Computed values

harmonic transition-state theory on rev-vdW-DF2 run on the reaction SiClI2* → SiClI* + I* on Ni/Si-terminated NiSi(010) (axes b < a < c) (remark: this method missed its lab check on barriers; the barrier may be too low, as DFT didn't follow the whole path) finished: log10 of the forward rate constant in s⁻¹ at 200 °C = 12.0, log10 of the forward rate constant in s⁻¹ at 300 °C = 12.1, log10 of the forward rate constant in s⁻¹ at 400 °C = 12.1, log10 of the reverse reaction rate per site in s⁻¹ at unit coverages and 300 °C = 4.0
harmonic transition-state theory on optB88-vdW//rev-vdW-DF2 run on Al(C₂H₅)F* → Al(C₂H₅)* + F* on the Al-terminated Ni₂Al₃(101̄1) surface (remark: the same calculation in rev-vdW-DF2 missed its lab check on barriers) finished: log10 of the forward rate constant in s⁻¹ at 200 °C = 11.2, log10 of the forward rate constant in s⁻¹ at 300 °C = 11.5, log10 of the forward rate constant in s⁻¹ at 400 °C = 11.6, log10 of the reverse reaction rate per site in s⁻¹ at unit coverages and 300 °C = 8.9
harmonic transition-state theory on optB88-vdW//rev-vdW-DF2 run on HfSi(210) surface reaction CH₃CH₂C* → CH₃CHC* + H* (Si-terminated slab, cell edges b < c < a) (remark: the same calculation in rev-vdW-DF2 missed its lab check on barriers) finished: log10 of the forward rate constant in s⁻¹ at 200 °C = 7.9, log10 of the forward rate constant in s⁻¹ at 300 °C = 8.8, log10 of the forward rate constant in s⁻¹ at 400 °C = 9.4, log10 of the reverse reaction rate per site in s⁻¹ at unit coverages and 300 °C = 8.9
harmonic transition-state theory on optB88-vdW//rev-vdW-DF2 run on the reaction Rh(cod)(Cp)* → Rh(cyclo[CCHCHCHCH])(cod)* + H* on Rh(111) precovered with 7.6 O per nm², 1.57 nm² cell, cod: 1,5-cyclooctadiene (remark: the same calculation in rev-vdW-DF2 missed its lab check on clean surfaces' barriers; the layer rearranges into a higher form than its reference, and a lower one may exist; the layer has a lower arrangement that the search missed; the search may have missed a lower arrangement of the layer; may be too fast, as any rise to the separated fragments isn't counted) finished: log10 of the forward rate constant in s⁻¹ at 200 °C = 7.7, log10 of the forward rate constant in s⁻¹ at 300 °C = 8.6, log10 of the forward rate constant in s⁻¹ at 400 °C = 9.3
harmonic transition-state theory on rev-vdW-DF2 run on the reaction AlH(N(CH3)3)* → Al(N(CH3)3)* + H* on Al-terminated NiAl(100) (remark: this method missed its lab check on barriers) finished: log10 of the forward rate constant in s⁻¹ at 200 °C = 10.3, log10 of the forward rate constant in s⁻¹ at 300 °C = 10.9, log10 of the forward rate constant in s⁻¹ at 400 °C = 11.2, log10 of the reverse reaction rate per site in s⁻¹ at unit coverages and 300 °C = 7.4
harmonic transition-state theory on optB88-vdW//rev-vdW-DF2 run on reaction Ru(C2H5)Cp(CO)2* → Ru(C2H5)(CO)2* + (Cp)* on Ru(0001) precovered with 10.1 O per nm², supercell area of 1.59 nm² (remark: the same calculation in rev-vdW-DF2 missed its lab check on clean surfaces' barriers; a lower path may have been missed; DFT didn't follow the whole path; may be too fast, as any rise to the separated fragments isn't counted) finished: log10 of the forward rate constant in s⁻¹ at 200 °C = -0.5, log10 of the forward rate constant in s⁻¹ at 300 °C = 2.3, log10 of the forward rate constant in s⁻¹ at 400 °C = 4.2, log10 of the reactive uptake coefficient at 300 °C, excluding site blocking by the layer = -7.5
harmonic transition-state theory on r2SCAN+rVV10//rev-vdW-DF2 run on the reaction RhCl* → Rh* + Cl* on Si-terminated MnP-type RhSi(011) (axes b < a < c) precovered with 7.6 Cl per nm², 1.58 nm² cell (remark: the same calculation in rev-vdW-DF2 missed its lab check on clean surfaces' barriers; the surface itself rearranges; the layer rearranges into a higher form than its reference, and a lower one may exist; the barrier may be too high, as the path starts above the reactants' lowest state; no saddle, and the path may rise further; may be too fast, as any rise to the separated fragments isn't counted) finished: log10 of the forward rate constant in s⁻¹ at 200 °C = -17.4, log10 of the forward rate constant in s⁻¹ at 300 °C = -12.2, log10 of the forward rate constant in s⁻¹ at 400 °C = -8.5
harmonic transition-state theory on optB88-vdW//rev-vdW-DF2 run on the reaction Hf(NH3)Cl* → HfCl* + NH3* on Hf/N-terminated HfN(100) (remark: the same calculation in rev-vdW-DF2 missed its lab check on barriers; the saddle is mainly another motion than the bond's breaking) finished: log10 of the forward rate constant in s⁻¹ at 200 °C = 6.6, log10 of the forward rate constant in s⁻¹ at 300 °C = 7.6, log10 of the forward rate constant in s⁻¹ at 400 °C = 8.3, log10 of the reverse reaction rate per site in s⁻¹ at unit coverages and 300 °C = 8.5
harmonic transition-state theory on r2SCAN+rVV10//rev-vdW-DF2 run on reaction Al(CH3CH(CH2)CH3)(MeCp)* → Al(CH3CH(CH2)CH3)* + (MeCp)* on Al/Sc-terminated Al3Sc(111) (remark: the same calculation in rev-vdW-DF2 missed its lab check on barriers; no saddle, as the path falls straight to the products) finished: log10 of the forward rate constant in s⁻¹ at 200 °C = 11.1, log10 of the forward rate constant in s⁻¹ at 300 °C = 11.3, log10 of the forward rate constant in s⁻¹ at 400 °C = 11.4, log10 of the reverse reaction rate per site in s⁻¹ at unit coverages and 300 °C = 3.2
harmonic transition-state theory on rev-vdW-DF2 run on reaction Al(N(CH3)2)2(iPr-amd)* → Al(N(CH3)2)(iPr-amd)* + N(CH3)2* on Al/Cu-terminated θ-CuAl2(101), iPr-amd: N,N'-diisopropylacetamidinate (remark: this method missed its lab check on barriers) finished: log10 of the forward rate constant in s⁻¹ at 200 °C = 10.8, log10 of the forward rate constant in s⁻¹ at 300 °C = 11.2, log10 of the forward rate constant in s⁻¹ at 400 °C = 11.4, log10 of the reverse reaction rate per site in s⁻¹ at unit coverages and 300 °C = 4.2, log10 of the reaction probability per incident gas molecule at 300 °C = 0.0
harmonic transition-state theory on rev-vdW-DF2 run on reaction Ti(cyclo[CCHCHCHCH])* → Ti* + cyclo[CCHCHCHCH]* on Al-terminated γ-TiAl(110) precovered with 15.3 Al per nm², supercell area of 1.37 nm² (remark: this method missed its lab check on clean surfaces' barriers; the surface itself rearranges; the layer rearranges into a higher form than its reference, and a lower one may exist; the barrier may be far too high, as the path may not begin at the reactant's lowest pose; only an estimate, as no saddle converged) finished: log10 of the forward rate constant in s⁻¹ at 200 °C = -11.1, log10 of the forward rate constant in s⁻¹ at 300 °C = -6.8, log10 of the forward rate constant in s⁻¹ at 400 °C = -3.8
harmonic transition-state theory on optB88-vdW//rev-vdW-DF2 run on cleavage of adsorbed SiHOC(CF₃)(CHC(CF₃)(O)) into surface-bound hexafluoroacetylacetonate and SiH on the (100) face of iridium, hfac: hexafluoroacetylacetonate (remark: the same calculation in rev-vdW-DF2 missed its lab check on barriers) finished: log10 of the forward rate constant in s⁻¹ at 200 °C = 8.2, log10 of the forward rate constant in s⁻¹ at 300 °C = 9.0, log10 of the forward rate constant in s⁻¹ at 400 °C = 9.5, log10 of the reverse reaction rate per site in s⁻¹ at unit coverages and 300 °C = 3.8
harmonic transition-state theory on RPBE//rev-vdW-DF2 run on Mo(NH)F₄_ads + H_ads → Mo(NH)F₃_ads + HF_ads on Mo₂N(001) (β phase, Mo/N-terminated) (remark: only an estimate, as no saddle converged) finished: log10 of the forward rate constant in site⁻¹ s⁻¹ at 200 °C and unit coverages = -7.0, log10 of the forward rate constant in site⁻¹ s⁻¹ at 300 °C and unit coverages = -3.3, log10 of the forward rate constant in site⁻¹ s⁻¹ at 400 °C and unit coverages = -0.7
harmonic transition-state theory on optB88-vdW//rev-vdW-DF2 run on HCOOH(ads) → COOH(ads) + H(ads) on Mo(321) at a F precoverage of 10.8 nm⁻², supercell area of 1.11 nm² (remark: the same calculation in rev-vdW-DF2 missed its lab check on clean surfaces' barriers) finished: log10 of the forward rate constant in s⁻¹ at 200 °C = 5.0, log10 of the forward rate constant in s⁻¹ at 300 °C = 6.2, log10 of the forward rate constant in s⁻¹ at 400 °C = 7.1
harmonic transition-state theory on r2SCAN+rVV10//rev-vdW-DF2 run on reaction Ru(EtCp)2* → Ru(cyclo[C(CHCH3)CHCHCHCH])(EtCp)* + H* on Al-terminated RuAl(100) precovered with 22.3 Ru per nm², supercell area of 1.61 nm² (remark: the same calculation in rev-vdW-DF2 missed its lab check on clean surfaces' barriers; may include the slab's own magnetism; an adsorbate's ring lies on the surface, and has nearly left its metal; it may split as it lands; the search may have missed a lower arrangement of the layer; may be too fast, as any rise to the separated fragments isn't counted) finished: log10 of the forward rate constant in s⁻¹ at 200 °C = 12.7, log10 of the forward rate constant in s⁻¹ at 300 °C = 12.8, log10 of the forward rate constant in s⁻¹ at 400 °C = 12.8
harmonic transition-state theory on rev-vdW-DF2 run on reaction Al(N(CH3)2)(MeCp)* → Al(MeCp)* + N(CH3)2* on Al-terminated D023-ZrAl3(110) (remark: this method missed its lab check on barriers) finished: log10 of the forward rate constant in s⁻¹ at 200 °C = 4.9, log10 of the forward rate constant in s⁻¹ at 300 °C = 6.4, log10 of the forward rate constant in s⁻¹ at 400 °C = 7.4, log10 of the reverse reaction rate per site in s⁻¹ at unit coverages and 300 °C = 5.1